Computed values

## Σ9 (552)/(-1-12)[1-10] asymmetric tilt grain boundary in CsCl-type RuAl
r²SCAN + Landauer transport results
remark: this method missed its lab check on pure metals' clean boundaries
area-specific resistance: 1.44 fΩ m²
1 − T̄ for electrons incident from the (552) grain (T̄ = mean transmission probability): 66.5 %
1 − T̄ for electrons incident from the (-1-12) grain (T̄ = mean transmission probability): 66.3 %
Landauer conductance per unit cross-sectional area: 0.4611 ×10¹⁵ S/m²

## O on N's site in a stack of monoclinic HfO2(010) between TiN(001) electrodes with 3.7 more O per nm², 4.2 angstrom beneath interface no. 1 within the electrode, bonding partners 6 Ti, 9.4×10¹³ per square centimetre
DFT-HSE06 results
remark: one site in one model
Q_Bader(O): -1.50 e

## third activated complex formed as the OH⁻ ion breaks the Si–N bond of Si(NHSiH3)F2-NHSiH3 (a cluster mimicking silicon nitride) in aqueous solution, 3 further explicit waters, etchant at 1 mol/L, associative path; at this point: Si-N breaks and H transfer
ωB97M-V/SMD//B3LYP-D4 results
Si–N(leaving group) Wiberg bond index: 0.35
IAO net charge q(Si) of the central atom: 1.86 e
IAO-derived partial atomic charge on the N being displaced: -0.95 e

## S substituting for Co at the Σ3 (112)[1-10] symmetric tilt grain boundary in fluorite CoSi2, GB solute coverage = 0.96 atoms nm⁻²
RPBE results
remark: not checked against measurements
segregation energy at the most favourable site relative to the corresponding bulk CoSi2 site, negative if bound: -0.51 eV

## sinoite (disilicon dinitride oxide), N(O) center, charge +1, spin 1, about Cs symmetry, nucleus: N with 3 Si at 1.70 to 1.74 Å, 2.71 Å from the atom with the most spin, mean of 2 alike
PBEsol on HSE06 geometries results
remark: HSE06, which gave the structure, may spread the hole too far
¹⁴N Fermi contact hyperfine constant: 2.94 MHz
dipolar hyperfine coupling T of ¹⁴N (A∥ = A_iso + 2T): 2.47 MHz
¹⁴N nuclear quadrupole coupling constant: -1.49 MHz
N↑ − N↓ in the atom's Voronoi cell: 0.097 electrons

## Ir(111) whose terrace holds 3.9 F atoms per nm², etch step *IrF + *F → IrF2(g) (the Ir is an adatom, and takes F from the terrace), surface area of 1.02 nm² per cell
r²SCAN+rVV10 results
remark: the open-shell product is less sure
zero-point contribution to ΔE_rxn to the separated products: -0.02 eV

## amorphous SiO2 with 4.1 OH per nm², band of the bend of OH bonded to Si (the lower in wavenumber of 2 such; one mode per cell) at the reacting site before the step O-H* + O-Hf(NEtMe)3* → (O)2Hf(NEtMe)2* + HNEtMe (earlier: Hf(NEtMe)4 binds at O-H and loses NEtMe as HNEtMe), 1.5 nm² cell
DFT-PBEsol results
remark: such values missed their lab check in r2SCAN+rVV10; one small patch, and a learned potential made the glass
ω_harm: 942 cm-1

## diamond cubic Si [Fd-3m], Li on Si's site, in the growth that favours it most, with chemical potentials relative to the elements of -0.42 eV for Li and 0 eV for Si
r²SCAN with HSE06 band edges results
remark: not checked against measurements
E_f(q = +1, EF = E_VBM): 3.25 eV
E_f(q = 0, EF = E_VBM): 3.52 eV
E_f(q = -1, EF = E_VBM): 4.24 eV
E_f(q = -2, EF = E_VBM): 5.40 eV
midgap formation energy: 3.52 eV

## wurtzite MgSe, 180° domain wall, (11-20) wall plane, armchair boundary between domains of opposite polarity
r²SCAN+rVV10 results
remark: not checked against measurements
domain wall formation energy per unit area: 97.4 mJ/m²
areal energy barrier for rigid domain-wall motion by one step: 96.7 mJ/m²
electric field that suppresses the barrier to collective motion of the entire domain wall at 0 K: 19 MV/cm
polarization jump across the domain wall: 101.0 μC cm⁻²

## gas-phase reaction Al(N(CH3)2)2Cp → AlH(N(CH3)2)Cp + CH3NCH2
PBE0-D3(BJ) results
absolute value of the TS imaginary frequency: 470 cm-1
length of the breaking C-H bond in the transition state: 1.847 Å
length of the breaking Al-N bond in the transition state: 1.99 Å
Al-H separation at the saddle point for the nascent bond: 1.706 Å

## 3C-carborundum, As(Si) center
DFT-HSE06 results
remark: a further charge may be stable; this method missed its lab check
highest stable charge state: 1 e
minimum stable charge state: 0.00 e

## cobalt monoboride [Pnma], r²SCAN geometry, b < c < a setting
LAK results
remark: it has a gap, or nearly one, in some functional, so may be no metal
average Fermi velocity: 1.35 ×10⁵ m/s

## the reaction CH2C(O)CCHCHC* → CHC(O)CCHCHC* + H* on Rh(211)
r²SCAN+rVV10//rev-vdW-DF2 results
remark: not checked against measurements; the slab's lower magnetic state isn't used
ΔEr (each adsorbed species calculated separately): -0.12 eV

## one Sb atom on free-standing monolayer 1H-WS2 with a vacancy of one W and three of its S neighbours (cut from the upper face)
r²SCAN+rVV10 results
remark: not checked against measurements; leaving the opening costs more
permeation barrier through the sheet from the upper side, relative to the adsorption site where the atom lands: 1.43 eV
through-layer migration barrier for an atom landing on the lower face, relative to its landing site: 1.29 eV

## a-InZnO (In:Zn = 1:1), O atom (neighbours Zn at 2.16 Å (which has 4 O), Zn at 2.27 Å (4 O), In at 2.30 Å (5 O), In at 2.35 Å (6 O), In at 2.40 Å (6 O)), melt-quench model no. 4, without defects, 1 eV smearing, energy calibration from the experimental ZnO peak position
r²SCAN with half a core hole results
remark: not checked against measurements; a learned potential made the glass
O K-edge absorption cross section at the 1st of 2 peaks: 0.86 Mb
O K-edge XAS intensity at the top of peak 2 of 2 (as a cross section): 1.53 Mb

## Sr adatom on freestanding O-doped divacancy graphene with 4 O atoms substituted at the vacancy edge
r²SCAN+rVV10 results
remark: this method missed its lab check
binding strength at the deepest site, measured from the isolated atom (positive if bound): 2.66 eV
energy at the most stable site relative to bulk Sr: -0.68 eV
energy change from an adatom on the pristine sheet to the most stable site: -1.41 eV